rev-vdW-DF2 gives the band of the O-H stretch of weakly hydrogen-bonded OH bonded to Si (one mode per cell) at the reacting site after the step O-Hf(OMe)3* + H2S → O-Hf(OMe)2(SH)* + MeOH (earlier: Hf(OMe)4 monomer binds at O-H and loses OMe as MeOH) on low-cristobalite SiO2(101) (single-silanol coverage: 4.9 nm⁻²) (cell area 1.6 nm²) (remark: the product may have lower forms) an average length of the bonds undergoing the stretching vibration of 0.981 Å.